Calculated properties

At the HSE level, CaZrN$_{2}$ (R$\bar{3}$m, no. 166) shows a calculated minimum vertical gap between the valence and conduction bands of 2.12 eV.